Simulation summary

Compound & Symmetry & Method & Remark & Formation enthalpy [eV/atom] \\
\hline
intermetallic TaWNiAl$_5$ & Pmm2 & MACE-MPA-0 (machine-learned potential) & - & -0.25 \\
ordered TiV$_2$Mo$_{0.5}$W$_{0.5}$Ge$_2$ & Cm & BEEF-vdW & doubtful: it includes the strain energy of another functional's geometry & -0.10 \\